{"compound": "Ag2O (silver oxide)", "space_group": "P42/nnm", "system": "N_O center, -1.6% biaxial strain in the (001) plane, 1/8 doping", "method": "DFT (LDA)", "remark": "doubtful: it includes the strain energy of another functional's geometry", "substitution energy [eV]": 2.44}
{"compound": "Ge2SbAsTe5", "space_group": "P3m1", "system": "In substituting for Ge (site 2 of 2), 1 in 8", "method": "DFT (LDA)", "remark": "doubtful", "substitution energy [eV]": -0.48}
{"compound": "TaNbC", "space_group": "C2/m", "system": "N_C center, +1.5% biaxial strain in the (11-20) plane, 1/8 doping", "method": "PET-MAD-S 1.6 (machine-learned potential)", "substitution energy [eV]": -0.87}
{"compound": "PbGeSTe", "space_group": "R3m", "system": "In substituting for Pb, 1 in 7", "method": "DFT-PBEsol", "remark": "doubtful", "substitution energy [eV]": 0.42}
{"compound": "ScTaO4 (scandium tantalate)", "space_group": "Cmmm", "system": "W_Ta center, -3% (100) epitaxial strain ({110} in tetragonal indexing), dopant fraction 1/4", "method": "DFT-PBE", "remark": "doubtful: it includes the strain energy of another functional's geometry", "substitution energy [eV]": 3.12}
{"compound": "TaMoS2Se2", "space_group": "P3m1", "system": "I_S center (next to 3 Ta), 1/8 substitution", "method": "r²SCAN+rVV10", "remark": "doubtful: it includes the strain energy of another functional's geometry", "substitution energy [eV]": 0.55}
{"compound": "TaNbMo2Al12", "space_group": "Pmmm", "system": "W substituting for Mo, 1 in 4", "method": "rev-vdW-DF2", "remark": "doubtful: it includes the strain energy of another functional's geometry", "substitution energy [eV]": 0.47}
{"compound": "ordered In1.5Ga0.5O3", "space_group": "R3", "system": "Cd_Ga center, 1/4 substitution", "method": "DFT-PBEsol", "remark": "doubtful: it includes the strain energy of another functional's geometry", "substitution energy [eV]": 3.87}
{"compound": "Tl3SbS3", "space_group": "R3m", "system": "Te substituting for S, 1 in 12", "method": "DFT (r2SCAN)", "substitution energy [eV]": 0.56}
{"compound": "HfC (hafnium carbide)", "space_group": "I4/mmm", "system": "S_C center, +1% biaxial strain in the (001) plane, 1/16 doping", "method": "SevenNet-0 (machine-learned potential)", "substitution energy [eV]": -1.11}
{"compound": "CrMn2O6", "system": "Sb substituting for Cr in a sheet, 1 in 4", "method": "DFT-PBEsol", "remark": "doubtful: it includes the strain energy of another functional's geometry", "substitution energy [eV]": 2.20}
{"compound": "HfTaAlC", "space_group": "P-3m1", "system": "In_Al center, 1/8 substitution", "method": "DFT-PBEsol", "remark": "doubtful: it includes the strain energy of another functional's geometry", "substitution energy [eV]": 0.23}
{"compound": "ordered AlP0.5As0.5", "space_group": "R3m", "system": "Sn_Al center (next to 3 As and 1 P), 1/14 substitution", "method": "PET-MAD-S 1.6 (machine-learned potential)", "substitution energy [eV]": 1.35}
{"compound": "Ga2NAs", "space_group": "R3m", "system": "S substituting for N, 1 in 7", "method": "DFT-PBEsol", "substitution energy [eV]": -1.20}
{"compound": "cubic perovskite strontium metasilicate", "system": "Sb_Si center, 1/8 substitution", "method": "DFT-PBEsol", "substitution energy [eV]": 5.60}
{"compound": "sulvanite Cu3NbS4", "space_group": "P-43m", "system": "Ti substituting for Nb, 1 in 4", "method": "r²SCAN+SOC", "substitution energy [eV]": -0.22}
{"compound": "3R-tungsten disulfide", "space_group": "R3m", "system": "As_S center (site 1 of 2), 1/24 substitution", "method": "PBE+D3(BJ)", "substitution energy [eV]": 2.04}
{"compound": "LiBiPb2O6", "space_group": "R3", "system": "Hf_Pb center (site 2 of 2), 1/6 substitution", "method": "SevenNet-0 (machine-learned potential)", "substitution energy [eV]": -7.75}
{"compound": "ZnSe (zinc selenide)", "system": "In_Zn center, 1/16 substitution", "method": "DFT-PBEsol", "substitution energy [eV]": 1.51}
{"compound": "SrCa2Cu3O6", "space_group": "P2/m", "system": "F_O center (site 1 of 2), 1/12 substitution", "method": "DFT (r2SCAN)", "substitution energy [eV]": -1.40}
{"compound": "Ba2ZrTiO6", "space_group": "P4mm", "system": "La substituting for Zr, 1 in 4", "method": "DFT-PBE", "remark": "doubtful", "substitution energy [eV]": 3.59}
{"compound": "ThPt2", "space_group": "Fd-3m", "system": "La substituting for Th, 1 in 8", "method": "r²SCAN+SOC", "remark": "doubtful: it includes the strain energy of another functional's geometry", "substitution energy [eV]": -0.20}
{"compound": "GeSi2N4", "space_group": "I-42d", "system": "B_Si center, 1/8 substitution", "method": "SevenNet-l3i5 (machine-learned potential)", "substitution energy [eV]": 2.18}
{"compound": "InAlPAs", "space_group": "Pmm2", "system": "Hg_Al center, 1/8 substitution", "method": "r²SCAN+D4", "remark": "doubtful: it includes the strain energy of another functional's geometry", "substitution energy [eV]": 2.29}